Computed values

With ωB97X-D3(BJ), we obtain for gaseous ZrHCl⁺ (doublet, cation of: chlorohydridozirconium) a Zr-H distance of 1.797 Å, a Zr-Cl distance of 2.234 Å and a Cl-Zr-H angle of 104 degrees. Calculations on gas-phase ligand exchange between ZrCl<sub>4</sub> and SiH<sub>2</sub>Cl<sub>2</sub> to form ZrHCl<sub>3</sub> and SiHCl<sub>3</sub> with ωB97X-D3(BJ) yield a Zr-H distance (new bond in the first product) of 1.82 Å, a Zr-H Mayer bond order (new bond in the first product) of 0.98, a Hirshfeld charge on the Zr in the first product of 0.64 e, a Si-Cl distance (new bond in the second product) of 2.03 Å, a Si-Cl Mayer bond order (new bond in the second product) of 1.22 and a Hirshfeld charge on the Si in the second product of 0.35 e. With ωB97X-D3(BJ), we obtain for gaseous ZrH⁻ (triplet, anion of: zirconium monohydride) a Zr-H distance of 1.957 Å. With PBE0-D3(BJ), we obtain for gaseous ZrH(OMe)3 a Zr-H distance (centre to ligand) of 1.874 Å, a Zr-O distance (centre to ligand) of 1.913 Å, an intrinsic atomic orbital charge on the central Zr of 1.47 e and a Bader charge on the central Zr of 2.50 e. Calculations on gaseous ZrHCl2⁺ (singlet, cation of: dichlorohydridozirconium) with ωB97X-D3(BJ) yield a Zr-H distance of 1.784 Å, a Zr-Cl distance (center to ligand) of 2.237 Å, a Cl-Zr-Cl angle of 109 degrees and a Cl-Zr-H angle of 101 degrees. With ωB97X-D3(BJ), we obtain for gaseous ZrH2 (name: zirconium dihydride) a Zr-H distance (center to ligand) of 1.871 Å and a H-Zr-H angle of 121 degrees.